First-principles data

When CaLaNi2Si4 (Amm2, orthorhombic) is calculated with DFT (r2SCAN), the elastic constant C44 is 71.7 GPa, the elastic constant C55 is 84.4 GPa and the elastic constant C66 is 56.7 GPa.